cubic Ni3 Te4 V1 [#215]
functional: DFT (r2SCAN)
mean combined spin moment of each V atom and the polarization it induces: 2.37 Bohr magnetons